{"compound": "Chevrel-phase lanthanum molybdenum sulfide", "system": "neutral native S interstitial (S(i)), 30-atom supercell, referenced to the pure elements", "method": "PBE", "formation energy [eV]": 1.87}
{"compound": "2H-vanadium disulfide", "method": "PBE+D3(BJ)", "net magnetic moment [μB per atom]": 0.26}
{"compound": "tetragonal Ga3 S4 Sb1 (100)", "space_group": "I4/mmm", "system": "film 8.2 angstroms in thickness", "method": "LDA", "remark": "doubtful", "density of states within about 0.2 eV of the Fermi level [states/eV per atom]": 0.388}
{"compound": "trigonal ordered InSe0.5S0.5", "space_group": "P3m1", "system": "2D slab, 1L", "method": "optB88-vdW", "remark": "doubtful", "electron affinity [eV]": 4.77}
{"compound": "Cd2ZrTiO6", "space_group": "R3", "method": "PW91", "remark": "doubtful: it includes the strain energy of another functional's geometry", "formation energy [eV per atom]": -2.33}
{"compound": "defect stannite zinc thiogallate", "method": "r²SCAN", "theoretical band gap [eV]": 2.50}
{"compound": "cubic Ge3 Nb1", "space_group": "Pm-3n", "system": "neutral Nb vacancy (V(Nb)), 32-atom simulation cell", "method": "r²SCAN", "density of states within about 0.4 eV of the Fermi level [states/eV per atom]": 0.786}
{"compound": "Hf1 Ta1 Te4", "system": "2D slab", "method": "PBE", "lattice constant a [Å]": 3.819, "lattice constant b [Å]": 6.630, "height between the outermost atoms [Å]": 3.632}
{"compound": "rock-salt LaSe", "space_group": "Fm-3m", "system": "(110) surface, 12.8 Å film", "method": "PBEsol", "work function [eV]": 2.45}
{"compound": "ZnO", "space_group": "Immm", "system": "neutral Zn vacancy, under -1% of biaxial strain in the (110) plane, 32-atom cell, O-rich", "method": "LDA", "remark": "doubtful: it includes the strain energy of another functional's geometry", "formation energy [eV]": 0.95}
{"compound": "monoclinic ordered Sn0.2Si0.8C", "space_group": "Cm", "system": "neutral Si vacancy (V(Si)) (site 3 of 4), 30-atom simulation cell", "method": "r²SCAN", "largest spin moment on one atom [μB]": 0.392}
{"compound": "cubic C7 Ge1", "space_group": "P-43m", "system": "neutral antisite Ge on the C sublattice (Ge(C)) (next to 3 C and 1 Ge), germanium-rich, 64 atoms/cell", "method": "PBE", "formation energy [eV]": 5.15}
{"compound": "tetragonal Ga2 Ta3 (100)", "space_group": "P4/mbm", "system": "film 6.9 angstroms in thickness", "method": "PBEsol", "surface energy [J/m²]": 2.90}
{"compound": "Co1 Ni1 Si2", "system": "(110) thin film, ~9 Å slab cut parallel to the {110} planes of the tetragonal parent structure", "method": "PBE", "work function [eV]": 4.88}
{"compound": "monoclinic SiO2 (silicon dioxide)", "space_group": "Cc", "system": "(010) face, film 13.2 angstroms in thickness", "method": "HSE06@PBE", "ionization potential [eV]": 7.90, "expt.": "SiO2 (amorphous): ionisation energy 9.4 eV"}
{"compound": "S1 Se1 Ti1", "system": "Bi substituting for Se (Bi(Se)) in a sheet, 1/12 substitution", "method": "PBE", "remark": "doubtful", "substitution energy [eV]": 1.51}
{"compound": "Al2InGaO6", "space_group": "P-3m1", "system": "neutral O vacancy (next to 1 Al and 3 Ga), 30-atom cell, from the pure elements", "method": "LDA", "remark": "doubtful: it includes the strain energy of another functional's geometry", "formation energy [eV]": 5.93}
{"compound": "monoclinic ordered Si2.5Ge0.5N4", "space_group": "Pm", "system": "S substituting for N (S(N)) (site 1 of 8), 1/16 substitution", "method": "PBE+D3", "remark": "doubtful: it includes the strain energy of another functional's geometry", "substitution energy [eV]": 3.14}
{"compound": "baddeleyite-type TaNO (001)", "system": "film 5.2 angstroms in thickness", "method": "PBE0@PBE", "electron affinity [eV]": 3.75}
{"compound": "cubic ordered Cs0.25Rb0.75 (110)", "space_group": "Fm-3m", "system": "film 8.0 angstroms in thickness", "method": "PBEsol", "work function [eV]": 2.18}
{"compound": "InGaNAs", "space_group": "Pmc21", "method": "PBEsol", "density of states within about 0.4 eV of the Fermi level [states/eV per atom]": 0.181, "energy of mixing from In2NAs and Ga2NAs in the Pmc21 structure [meV/atom]": 68.79}
{"compound": "orthorhombic Co1 Cu1 Si2 (010)", "space_group": "Pmn21", "system": "film 10.4 angstroms in thickness", "method": "PBEsol", "work function [eV]": 4.78}
{"compound": "MgCd2ZnS2O2", "space_group": "Amm2", "system": "(110) surface, 5.2 Å film", "method": "PBE", "theoretical smallest direct gap [eV]": 1.304}
{"compound": "tetragonal Al2 Mg1 S2 Se2", "space_group": "I41md", "system": "neutral Al vacancy (V(Al)), 28-atom supercell, referenced to the pure elements", "method": "r²SCAN", "remark": "doubtful: it includes the strain energy of another functional's geometry", "formation energy [eV]": 5.85}